{"compound": "ZrTiO4", "space_group": "Pmn21", "system": "(100) surface, 7.8 Å film", "method": "r2SCAN meta-GGA", "E_surf [J m-2]": 0.53}
{"compound": "Ge4P2BrCl", "system": "sheet", "method": "r2SCAN meta-GGA", "remark": "doubtful", "electron affinity [eV]": 4.18}
{"compound": "GeSb2S2Te2", "space_group": "R3m", "system": "sheet, layer count 1", "method": "DFT (PBE)", "remark": "doubtful", "E_vac − E_VBM [eV]": 5.15}
{"compound": "Si6Ge5Sn", "space_group": "P3m1", "system": "P substituting for Si (site 4 of 6), 1 in 18", "method": "GFN1-xTB (tight binding)", "computed largest spacing between adjacent energy levels near the Fermi level [eV]": 0.367, "computed occupied-unoccupied gap [eV]": 0.000}
{"compound": "Ni3RuPt2", "space_group": "C2/m", "system": "Cu substituting for Ni (site 1 of 2), 16.7% Cu", "method": "DFT (PBE)", "DOS near EF (about ±0.4 eV) [states/eV per atom]": 1.433, "spin polarization near EF [%]": -8.95, "net magnetic moment of the simulation cell (spin only) [μB]": 1.763, "largest local magnetic moment (spin contribution) [μB]": 0.412}
{"compound": "InGaSb2", "space_group": "P3m1", "system": "(11-20) surface, 8.9 Å film", "method": "PBE+D3", "E_vac − E_VBM [eV]": 4.73}
{"compound": "YNi2B2C", "space_group": "I4/mmm", "system": "neutral Ni vacancy (VNi), 30-atom supercell", "method": "r2SCAN meta-GGA", "DOS near EF (about ±0.4 eV) [states/eV per atom]": 0.361}
{"compound": "CdZnTe2", "space_group": "R3m", "system": "I substituting for Te (next to 3 Cd and 1 Zn), 1 in 14", "method": "DFT (PBE)", "length of lattice vector a [Å]": 4.544, "lattice parameter c [Å]": 22.50, "doped-site bond distance d_avg, averaged over the 4 nearest neighbours [Å]": 3.033, "atomic volume change ΔΩ/Ω0 [%]": 2.163}
{"compound": "TiO2-II", "system": "(001) face, d_slab = 7.3 Å", "method": "HSE06 hybrid DFT", "computed minimum direct band gap [eV]": 3.641, "lab value": "bulk TiO2 (anatase, I41/amd): smallest direct gap 3.5 eV"}
{"compound": "La3ScO6", "space_group": "R3", "method": "SevenNet-0 (machine-learned potential)", "E_f [eV/atom]": -3.45}
{"compound": "herzenbergite (SnS)", "method": "HSE06@PBE", "remark": "doubtful: the k-points may have missed a band edge, or a crossing of bands", "computed band gap Eg [eV]": 1.34, "lab value": "band gap 1.08 eV (300 K, optical absorption)"}
{"compound": "fluorite-type CoSi2", "space_group": "Fm-3m", "system": "neutral Si vacancy (VSi), 24-atom supercell", "method": "WC", "DOS near EF (about ±0.4 eV) [states/eV per atom]": 0.450}
{"compound": "SnGeSi", "space_group": "Cm", "system": "(010) face, hydrogen-terminated film, 4.2 Å thick", "method": "HSEsol", "computed minimum direct band gap [eV]": 2.658}
{"compound": "Ge3C", "space_group": "P3m1", "system": "(11-20) face, d_slab = 9.0 Å", "method": "PET-OMAD-S (machine-learned potential)", "E_surf [J m-2]": 0.54}
{"compound": "ZrSnS2Se2", "space_group": "P2/m", "system": "sheet, 2 layers", "method": "PBE+D3(BJ)", "mean distance to the closest neighbouring atom [Å]": 2.609, "height difference Δz between the highest and lowest atoms [Å]": 9.284, "mean interlayer distance [Å]": 5.986}
{"compound": "Sc2InN3", "space_group": "P-3m1", "system": "(10-10) face, d_slab = 11.1 Å", "method": "PET-OMat-S+D3(BJ) (machine-learned potential)", "E_surf [J m-2]": 3.20}
{"compound": "Li2VMoO4", "space_group": "C2/m", "system": "(010) face, d_slab = 4.1 Å", "method": "DFT-LDA", "vacuum work function [eV]": 3.24}
{"compound": "AlW2", "space_group": "Fmmm", "method": "BLYP", "DOS near EF (about ±0.2 eV) [states/eV per atom]": 0.536, "average Fermi velocity [10⁵ m/s]": 5.709}
{"compound": "Co2PAs", "space_group": "Pmn21", "system": "(010) surface, 15.6 Å film", "method": "DFT (PBE)", "computed band gap Eg [eV]": 0.00}
{"compound": "Ge2Bi2Te5", "space_group": "Cm", "method": "DFT-LDA", "computed band gap Eg [eV]": 0.23}
{"compound": "NbWMo2S8", "space_group": "P3m1", "system": "neutral W-on-Mo antisite (site 1 of 2), 36-atom cell", "method": "PBE+D3(BJ)", "avg. 1NN radial relaxation around the defect (+ outward, − inward) [Å]": 0.000, "largest host-atom relaxation distance [Å]": 0.007}
{"compound": "Se", "space_group": "P3121", "method": "PBE+D3(BJ)", "length of lattice vector a [Å]": 4.068, "lattice parameter c [Å]": 5.130, "lab value": "a = 4.36, c = 4.95 Å (298 K, crystalline)"}
{"compound": "FePt", "system": "(110) film, approximately 8 Å thick, with Co on the outermost Fe sites", "method": "DFT (PBEsol)", "DOS near EF (about ±0.2 eV) [states/eV per atom]": 1.118, "spin polarization near EF [%]": -49.83, "largest local magnetic moment (spin contribution) [μB]": 2.929}
{"compound": "Cu3Au-type MnPt3", "system": "neutral Pt vacancy (VPt), 32-atom supercell", "method": "PW91", "remark": "doubtful", "net magnetic moment of the simulation cell (spin only) [μB]": 33.22}